Relaxed structures from a DFT study of these cases:
- solid Gd(C11H21Si2)3 (C11H21Si2 has SMILES C[Si](C)(C)c1cc[c-]([Si](C)(C)C)c1); molecular crystal, hypothetical packing copied from the Y analogue
- gaseous Gd(C11H21Si2)3 (C11H21Si2 has SMILES C[Si](C)(C)c1cc[c-]([Si](C)(C)C)c1); hypothetical packing copied from the Y analogue

They can include metastable forms, forms that only their symmetry keeps from distorting, and reference structures, such as a clean host or a free molecule. Many lattices were held, and may come from another functional.

The crystal (Gd(C11H21Si2)3), relaxed in rev-vdW-DF2 with the lattice free:
{"group": "P2_1/c", "cell": {"a": 17.273, "b": 13.529, "c": 18.822, "beta": 112.14}, "sites": [["C", "4e", 0.0011, 0.575, 0.7747], ["C", "4e", 0.0372, 0.617, 0.3227], ["C", "4e", 0.057, 0.5732, 0.584], ["C", "4e", 0.0689, 0.1921, 0.5623], ["C", "4e", 0.0867, 0.6096, 0.183], ["C", "4e", 0.088, 0.5858, 0.109], ["C", "4e", 0.0942, 0.1141, 0.3432], ["C", "4e", 0.1239, 0.705, 0.2015], ["C", "4e", 0.1258, 0.664, 0.0846], ["C", "4e", 0.1498, 0.7398, 0.1425], ["C", "4e", 0.1865, 0.2378, 0.2216], ["C", "4e", 0.2144, 0.614, 0.5517], ["C", "4e", 0.2161, 0.6448, 0.9324], ["C", "4e", 0.2175, 0.0928, 0.8916], ["C", "4e", 0.2237, 0.1897, 0.0793], ["C", "4e", 0.2261, 0.5562, 0.7151], ["C", "4e", 0.2298, 0.0321, 0.5714], ["C", "4e", 0.245, 0.0987, 0.6339], ["C", "4e", 0.2865, 0.6354, 0.3469], ["C", "4e", 0.3015, 0.5274, 0.0824], ["C", "4e", 0.3207, 0.7108, 0.3161], ["C", "4e", 0.3299, 0.0807, 0.6848], ["C", "4e", 0.3346, 0.5467, 0.3538], ["C", "4e", 0.3567, 0.0003, 0.4487], ["C", "4e", 0.3638, 0.0048, 0.654], ["C", "4e", 0.3857, 0.0267, 0.0166], ["C", "4e", 0.3867, 0.1722, 0.8927], ["C", "4e", 0.3911, 0.6719, 0.3021], ["C", "4e", 0.399, 0.5716, 0.3271], ["C", "4e", 0.3992, 0.6948, 0.0363], ["C", "4e", 0.4418, 0.6446, 0.7286], ["C", "4e", 0.4524, 0.1645, 0.2398], ["C", "4e", 0.4596, 0.2112, 0.6048], ["Gd", "4e", 0.2516, 0.5825, 0.2006], ["H", "4e", 0.0104, 0.0977, 0.1539], ["H", "4e", 0.0114, 0.608, 0.8311], ["H", "4e", 0.0193, 0.6118, 0.5305], ["H", "4e", 0.0247, 0.5817, 0.6241], ["H", "4e", 0.033, 0.2393, 0.0585], ["H", "4e", 0.0386, 0.1339, 0.5834], ["H", "4e", 0.0412, 0.6984, 0.3217], ["H", "4e", 0.0534, 0.1115, 0.7683], ["H", "4e", 0.0561, 0.5936, 0.761], ["H", "4e", 0.0579, 0.006, 0.0704], ["H", "4e", 0.0619, 0.1726, 0.5033], ["H", "4e", 0.0627, 0.5187, 0.0764], ["H", "4e", 0.0929, 0.1956, 0.3443], ["H", "4e", 0.0976, 0.5883, 0.3628], ["H", "4e", 0.1076, 0.0881, 0.4023], ["H", "4e", 0.131, 0.746, 0.2536], ["H", "4e", 0.1343, 0.6673, 0.0302], ["H", "4e", 0.1465, 0.091, 0.3269], ["H", "4e", 0.1479, 0.1705, 0.2119], ["H", "4e", 0.1623, 0.2096, 0.7528], ["H", "4e", 0.1654, 0.59, 0.9196], ["H", "4e", 0.1701, 0.6377, 0.4948], ["H", "4e", 0.1711, 0.0273, 0.5219], ["H", "4e", 0.1808, 0.0834, 0.8299], ["H", "4e", 0.1808, 0.1259, 0.0611], ["H", "4e", 0.1904, 0.0436, 0.9228], ["H", "4e", 0.1968, 0.7126, 0.9536], ["H", "4e", 0.1986, 0.5646, 0.7591], ["H", "4e", 0.209, 0.1695, 0.907], ["H", "4e", 0.2225, 0.6633, 0.8778], ["H", "4e", 0.2247, 0.0232, 0.2014], ["H", "4e", 0.2307, 0.2204, 0.0278], ["H", "4e", 0.2308, 0.5363, 0.5468], ["H", "4e", 0.2328, 0.6431, 0.3637], ["H", "4e", 0.2506, 0.2172, 0.2596], ["H", "4e", 0.2718, 0.6582, 0.5655], ["H", "4e", 0.2854, 0.1624, 0.1177], ["H", "4e", 0.2922, 0.5784, 0.7408], ["H", "4e", 0.2979, 0.7135, 0.8048], ["H", "4e", 0.3108, 0.0605, 0.4259], ["H", "4e", 0.3573, 0.1984, 0.8331], ["H", "4e", 0.3628, 0.1198, 0.7383], ["H", "4e", 0.3672, 0.5342, 0.8999], ["H", "4e", 0.3677, 0.5487, 0.5266], ["H", "4e", 0.3705, 0.0775, 0.0553], ["H", "4e", 0.3863, 0.662, 0.6771], ["H", "4e", 0.3865, 0.2347, 0.9304], ["H", "4e", 0.3866, 0.747, 0.0755], ["H", "4e", 0.394, 0.2037, 0.2325], ["H", "4e", 0.3999, 0.176, 0.5986], ["H", "4e", 0.4008, 0.7375, 0.9868], ["H", "4e", 0.416, 0.034, 0.4867], ["H", "4e", 0.4256, 0.5822, 0.7582], ["H", "4e", 0.4274, 0.5234, 0.1795], ["H", "4e", 0.4354, 0.095, 0.2069], ["H", "4e", 0.4471, 0.226, 0.0649], ["H", "4e", 0.4477, 0.521, 0.3259], ["H", "4e", 0.4526, 0.1545, 0.9039], ["H", "4e", 0.4541, 0.0279, 0.0328], ["H", "4e", 0.4622, 0.6638, 0.0665], ["H", "4e", 0.483, 0.1459, 0.3011], ["H", "4e", 0.4909, 0.6185, 0.709], ["H", "4e", 0.4969, 0.1569, 0.5874], ["Si", "4e", 0.0098, 0.5636, 0.2237], ["Si", "4e", 0.1654, 0.6272, 0.6251], ["Si", "4e", 0.1812, 0.213, 0.6265], ["Si", "4e", 0.3184, 0.594, 0.0019], ["Si", "4e", 0.3307, 0.0629, 0.9128], ["Si", "4e", 0.4795, 0.7453, 0.2943]]}

A free molecule (33 C, 1 Gd, 63 H and 6 Si atoms), relaxed in rev-vdW-DF2:
103
pbc="F F F"
H -1.875 -2.456 -5.001
H -1.297 -1.026 -4.119
H -2.99 -1.55 -3.96
H -0.016 -4.605 -3.841
H 0.423 -4.568 -2.121
H 0.936 -3.249 -3.204
H -2.997 -4.903 -3.371
H -3.828 -3.848 -2.197
H -2.634 -5.037 -1.629
H -2.418 -4.573 4.198
H -2.323 -4.86 2.44
H -3.425 -3.619 3.077
H 0.598 -4.256 4.183
H 1.433 -2.965 3.293
H 0.77 -4.37 2.419
H -1.077 -2.002 5.422
H -2.343 -1.181 4.487
H -0.65 -0.657 4.341
H 2.27 -0.4 -5.408
H 0.893 -0.611 -4.304
H 2.198 -1.819 -4.345
H 5.167 -0.159 -4.202
H 5.368 0.22 -2.471
H 4.849 -1.406 -2.967
H 3.376 2.28 -4.401
H 3.39 2.64 -2.662
H 1.841 2.431 -3.521
H 3.99 2.63 3.623
H 2.339 2.714 2.977
H 3.737 2.838 1.878
H 3.067 0.054 5.015
H 2.844 -1.451 4.102
H 1.541 -0.242 4.155
H 5.746 0.171 3.367
H 5.679 0.398 1.599
H 5.252 -1.176 2.307
H -1.591 2.175 -5.225
H -0.567 1.084 -4.267
H -0.178 2.816 -4.366
H -4.281 1.8 -3.794
H -4.333 1.631 -2.027
H -3.523 0.393 -3.021
H -3.039 4.567 -3.78
H -1.626 4.909 -2.747
H -3.2 4.551 -2.004
H -2.889 4.728 2.066
H -1.222 5.139 2.527
H -2.459 4.897 3.788
H -3.986 1.829 2.513
H -3.667 2.15 4.23
H -3.026 0.676 3.476
H 0.468 3.185 4.082
H 0.08 1.453 4.193
H -0.794 2.629 5.198
H -3.075 -0.616 -1.08
H -2.871 -0.5 1.583
H 1.876 -2.361 -1.382
H 2.079 -2.245 1.28
H 0.894 2.803 -1.532
H 1.098 2.919 1.13
H 0.025 -3.42 0.147
H 2.943 1.722 -0.3
H -2.968 1.698 0.153
C -1.951 -1.907 -4.048
C 0.113 -3.94 -2.972
C -2.866 -4.327 -2.44
C -2.434 -4.081 3.212
C 0.589 -3.669 3.25
C -1.302 -1.537 4.447
C 1.981 -0.74 -4.4
C 4.75 -0.333 -3.196
C 2.874 2.061 -3.444
C 3.35 2.332 2.777
C 2.631 -0.37 4.095
C 5.182 -0.086 2.455
C -1.005 2.092 -4.295
C -3.701 1.473 -2.916
C -2.533 4.29 -2.841
C -2.1 4.537 2.81
C -3.225 1.744 3.306
C -0.355 2.463 4.2
C -2.373 -1.187 -0.473
C -2.266 -1.126 0.929
C 2.112 -1.468 -0.804
C 2.219 -1.407 0.598
C 0.1 2.563 -0.826
C 0.207 2.624 0.576
C -0.75 -2.653 0.173
C 2.67 0.668 -0.233
C -1.92 1.985 0.06
C -1.417 -2.137 -0.976
C -1.238 -2.035 1.361
C 2.381 -0.166 -1.352
C 2.56 -0.064 0.984
C -1.232 2.15 -1.177
C -1.053 2.252 1.16
Si -1.5 -3.039 -2.613
Si -1.066 -2.792 3.063
Si 2.948 0.212 -3.095
Si 3.382 0.459 2.581
Si -2.099 2.456 -2.807
Si -1.665 2.703 2.87
Gd 0 0 0
